DFT results

With r²SCAN+rVV10, we obtain for Rb4LaNd3Se8 in R-3m an electron density of states mass of 1.1 m_e, an effective density of conduction states at 300 K of 3e+19 per cm³, a distance to the next conduction band of 0.00 eV, a hole mass of 0.83 m_e, a hole density of states mass of 1.6 m_e and an effective density of valence states at 300 K of 5.1e+19 per cm³.
Calculations on FrBiSe2 in R-3m with r²SCAN+rVV10 yield an electron density of states mass of 0.25 m_e, an effective density of conduction states at 300 K of 3.2e+18 per cm³, a distance to the next conduction band of 1.37 eV, a hole mass of 0.89 m_e, a hole density of states mass of 4.7 m_e and an effective density of valence states at 300 K of 2.6e+20 per cm³.